With DFT-r2SCAN, we obtain for ZnCu$_{2}$GeS$_{3}$Te (P1) (ordered P1 structure with 42% unlike-atom pairs) an energy relative to the Cm order of 6.880 meV/atom.

Calculations on InCdZnNaS$_{4}$ (P1) (ordered P1 structure with 60% unlike-atom pairs) with DFT-PBEsol (remark: doubtful: it relaxed to a cell whose proportions differ from the given one's by over 8%) yield an energy relative to the Cm order of 11.34 meV/atom.

With DFT-HSE06, we obtain for CdAg$_{2}$GeS$_{3}$Te (Pm) an energy relative to the Cm order of 1.237 meV/atom.

Calculations on Cu2CdSnSe3Te (Ama2) with DFT-PBEsol yield an energy relative to the Cm order of 5.358 meV/atom.

Calculations on Sb$_{4}$O$_{2}$S$_{2}$TeSe (P$\bar{1}$) (ordered P$\bar{1}$ structure with 67% unlike-atom pairs) with MACE-MPA-0+D3(BJ) (machine-learned potential) yield an energy relative to the Cm order of 3.311 meV/atom.

Calculations on Li$_{3}$NaO$_{4}$ (P1) (ordered variant in P1) with DFT (LDA) (remark: doubtful: it includes the strain energy of another functional's geometry) yield an energy relative to the Cm order of -26.18 meV/atom.

With DFT-HSE06, we obtain for ZrTi3B2 (P-1) (remark: doubtful: it includes the strain energy of another functional's geometry) an energy relative to the Cm order of -26.90 meV/atom.

With vdW-DF, we obtain for Al$_{2}$GaInN$_{3}$P (Imm2) (remark: doubtful: it includes the strain energy of another functional's geometry) an energy relative to the Cm order of 5.436 meV/atom.